Computed values

## BiAu2CuSe4 (I-42m, tetragonal)
PBEsol results
mean atomic volume: 25 Å³/atom